LiSi2 [P-3m1, #164] by DFT (PBEsol) -> mean atomic volume 18.0 Å3/atom
TiSiO4 (titanium orthosilicate) [P21, #4] by DFT (PBE) -> mean atomic volume 19.2 Å3/atom
Mn2MgSe4 [Fd-3m, #227], alternating spin-up and spin-down (001) planes by DFT-LDA -> mean atomic volume 19.9 Å3/atom
SnSiGeC [R3m] by PW91 -> mean atomic volume 19.0 Å3/atom
ordered GaP0.5As0.5 [P3m1, #156] by DFT (PBEsol) -> mean atomic volume 21.3 Å3/atom
LiF2H [R-3m], -1% biaxial strain in the (0001) plane by revPBE+D3(BJ) -> mean atomic volume 8.7 Å3/atom
MnBi2Se2Te2 [R3m] by PBE+D3(BJ) -> mean atomic volume 27.8 Å3/atom
Ni6CoMn [P4/mmm, #123] by DFT (PBEsol) -> mean atomic volume 10.6 Å3/atom
AlGaInP3 [Cm, #8], Cm-ordered, unlike-pair fraction 57% by GFN1-xTB (tight binding) -> mean atomic volume 23.1 Å3/atom
Ge3C [P-4m2, #115], uniaxial strain ε = +1% along [100] by GFN1-xTB (tight binding) -> mean atomic volume 18.4 Å3/atom
HfTiSbP [P63mc] by DFT (PBE) -> mean atomic volume 19.4 Å3/atom
Nb2TaP3 [P3m1, #156] by PET-MAD-S 1.6 (machine-learned potential) -> mean atomic volume 19.6 Å3/atom